Calculated properties

PBEsol run on Co5PdNi4 [P3m1] finished: electronic DOS in a window of about ±0.2 eV centered on the Fermi energy = 1.037 states/eV per atom, spin polarization ratio near the Fermi energy = -68.28 %, maximum local spin moment = 1.751 μ_B
MS2 run on zinc-blende manganese monoarsenide finished: electronic DOS in a window of about ±0.2 eV centered on the Fermi energy = 0.600 states/eV per atom, ⟨vF⟩ = 5.404 10⁵ m/s, spin polarization ratio near the Fermi energy = 8.46 %, maximum local spin moment = 3.769 μ_B [measured: MnAs (NiAs type, P63/mmc): ordered moment 3.4 μB (for Mn)]
PBEsol run on orthorhombic RhCo2Ni [Pmm2], +2.4% [010] uniaxial strain finished: electronic DOS in a window of about ±0.2 eV centered on the Fermi energy = 1.058 states/eV per atom, spin polarization ratio near the Fermi energy = -44.19 %, maximum local spin moment = 1.906 μ_B
LDA run on orthorhombic PtPd3Ni2Si3 [Amm2], uniaxially strained by +3% along [100], zero transverse strain finished: electronic DOS in a window of about ±0.2 eV centered on the Fermi energy = 0.228 states/eV per atom, E(ε) − E(0) = 9.121 meV atom⁻¹, uniaxial stress (+ tensile, − compressive) = 7.276 GPa
PBEsol+SOC run on monoclinic NbWS4 [Cm] finished: electronic DOS in a window of about ±0.2 eV centered on the Fermi energy = 0.455 states/eV per atom
RPBE run on cubic LiMnAu2 [Fm-3m], under 2 GPa finished: electronic DOS in a window of about ±0.2 eV centered on the Fermi energy = 0.478 states/eV per atom, ⟨vF⟩ = 7.386 10⁵ m/s, spin polarization ratio near the Fermi energy = -38.80 %, maximum local spin moment = 3.864 μ_B
PBEsol run on trigonal CrFeSb2 [P-3m1] finished: electronic DOS in a window of about ±0.2 eV centered on the Fermi energy = 0.793 states/eV per atom, ⟨vF⟩ = 3.030 10⁵ m/s, spin polarization ratio near the Fermi energy = 56.15 %, maximum local spin moment = 2.456 μ_B
rSCAN run on tetragonal SnPbGe2 [P-4m2] (remark: doubtful) finished: electronic DOS in a window of about ±0.2 eV centered on the Fermi energy = 0.072 states/eV per atom
r²SCAN run on trigonal WVSSe3 [P3m1] finished: electronic DOS in a window of about ±0.2 eV centered on the Fermi energy = 0.079 states/eV per atom, spin polarization ratio near the Fermi energy = -50.95 %, maximum local spin moment = 1.070 μ_B
PBEsol run on monoclinic Ti3IrSi4 [Pm], under biaxial strain of -0.8% in the (001) plane finished: electronic DOS in a window of about ±0.2 eV centered on the Fermi energy = 0.570 states/eV per atom, E(ε) − E(0) = 1.506 meV atom⁻¹, average in-plane stress (tensile positive) = -1.986 GPa
PBE+D3(BJ) run on Si2CGe [Pmn21], +1.2% shear strain between [001] and [010] finished: electronic DOS in a window of about ±0.2 eV centered on the Fermi energy = 0.128 states/eV per atom
WC run on tetragonal Cu3Au5 [I4/mmm], -2.4% [110] uniaxial strain finished: electronic DOS in a window of about ±0.2 eV centered on the Fermi energy = 0.276 states/eV per atom
PBE run on monoclinic RuSb4 [P2_1/c] finished: electronic DOS in a window of about ±0.2 eV centered on the Fermi energy = 0.496 states/eV per atom, G_Hill = 26.59 GPa, aggregate Young's modulus Y (VRH) = 71.70 GPa, ν (Hill average) = 0.348, longitudinal wave speed cL in a polycrystal = 3.882 km/s, aggregate shear-wave velocity VS = 1.875 km/s
r²SCAN run on NbWSSe3 [P3m1], +1% biaxial strain in the (0001) plane finished: electronic DOS in a window of about ±0.2 eV centered on the Fermi energy = 0.479 states/eV per atom
PBE run on trigonal MoCo2Si6 [P-3m1], under 5 GPa finished: electronic DOS in a window of about ±0.2 eV centered on the Fermi energy = 0.358 states/eV per atom
PBE run on TiNbRuCo [P4mm] finished: electronic DOS in a window of about ±0.2 eV centered on the Fermi energy = 0.724 states/eV per atom, ⟨vF⟩ = 2.964 10⁵ m/s, spin polarization ratio near the Fermi energy = 21.83 %, maximum local spin moment = 1.283 μ_B, ħω_p (directional average) = 4.242 eV, intraband plasma frequency ωp (E ∥ ab) = 4.458 eV
LDA run on cubic Ru3Pt [Pm-3m] finished: electronic DOS in a window of about ±0.2 eV centered on the Fermi energy = 0.960 states/eV per atom, ⟨vF⟩ = 6.312 10⁵ m/s
PBEsol run on ordered PdSe0.5Te0.5, two-dimensional crystal, lattice parameters set to Ni2SeTe values finished: electronic DOS in a window of about ±0.2 eV centered on the Fermi energy = 0.646 states/eV per atom
PBEsol run on YFeO3 [R-3c] finished: electronic DOS in a window of about ±0.2 eV centered on the Fermi energy = 0.676 states/eV per atom, spin polarization ratio near the Fermi energy = -66.70 %, maximum local spin moment = 2.399 μ_B
r²SCAN run on tetragonal ordered Zr0.5Ti0.5N [P4/mmm], under 6 GPa finished: electronic DOS in a window of about ±0.2 eV centered on the Fermi energy = 0.407 states/eV per atom, ⟨vF⟩ = 7.414 10⁵ m/s
LDA run on rhombohedral CoNi3Si4 [R3], +1% [0001] uniaxial strain finished: electronic DOS in a window of about ±0.2 eV centered on the Fermi energy = 0.272 states/eV per atom, E(ε) − E(0) = 0.808 meV atom⁻¹, uniaxial stress (+ tensile, − compressive) = 2.306 GPa
r²SCAN run on NiAs-type molybdenum mononitride finished: electronic DOS in a window of about ±0.2 eV centered on the Fermi energy = 0.456 states/eV per atom, ⟨vF⟩ = 7.128 10⁵ m/s
LDA run on orthorhombic ruthenium diboride, -1.6% [100] uniaxial strain finished: electronic DOS in a window of about ±0.2 eV centered on the Fermi energy = 0.201 states/eV per atom
PW91 run on TiVSi2 [Immm], +2% uniaxial strain along [001] finished: electronic DOS in a window of about ±0.2 eV centered on the Fermi energy = 0.644 states/eV per atom, ⟨vF⟩ = 4.033 10⁵ m/s
PBEsol run on rock-salt SnSb [Fm-3m], +1% uniaxial strain along [001] finished: electronic DOS in a window of about ±0.2 eV centered on the Fermi energy = 0.454 states/eV per atom, ⟨vF⟩ = 13.44 10⁵ m/s, E(ε) − E(0) = 1.247 meV atom⁻¹, uniaxial stress (+ tensile, − compressive) = 1.347 GPa
PW91 run on monoclinic Ru2FeNi [C2/m], under biaxial strain of +2.4% in the (001) plane finished: electronic DOS in a window of about ±0.2 eV centered on the Fermi energy = 1.169 states/eV per atom, ⟨vF⟩ = 3.510 10⁵ m/s, spin polarization ratio near the Fermi energy = -5.63 %, maximum local spin moment = 2.474 μ_B
LDA run on tetragonal Mg2Co3Cu3C2 [P-4m2] finished: electronic DOS in a window of about ±0.2 eV centered on the Fermi energy = 0.590 states/eV per atom
rSCAN run on trigonal carborundum [P3m1] finished: electronic DOS in a window of about ±0.2 eV centered on the Fermi energy = 0.233 states/eV per atom
PBEsol run on monoclinic NbPtSi2 [P2_1/m], under 6 GPa finished: electronic DOS in a window of about ±0.2 eV centered on the Fermi energy = 0.415 states/eV per atom
r²SCAN run on trigonal NbReS3Se [P3m1] finished: electronic DOS in a window of about ±0.2 eV centered on the Fermi energy = 0.692 states/eV per atom
PBE run on HfTi4N5 [I4/m], -0.8% uniaxial strain along [100] finished: electronic DOS in a window of about ±0.2 eV centered on the Fermi energy = 0.426 states/eV per atom, E(ε) − E(0) = 0.976 meV atom⁻¹, uniaxial stress (+ tensile, − compressive) = -3.910 GPa
LDA run on orthorhombic TiCu [Amm2], uniaxially strained by -3% along [100], zero transverse strain finished: electronic DOS in a window of about ±0.2 eV centered on the Fermi energy = 0.930 states/eV per atom, E(ε) − E(0) = 8.076 meV atom⁻¹, uniaxial stress (+ tensile, − compressive) = -6.685 GPa